Simulation summary

Compound, Symmetry, Theory, Remark, Energy of formation [eV per atom]
MoW, No. 65, SCAN, doubtful: it includes the strain energy of another functional's geometry, 0.03
WHfC2, No. 123, GGA-PBEsol, -, -0.45
Cd6S5Se, No. 164, GGA-PBEsol, -, -0.52
La2FeO4, I4/mmm, r²SCAN, doubtful: it includes the strain energy of another functional's geometry, -3.00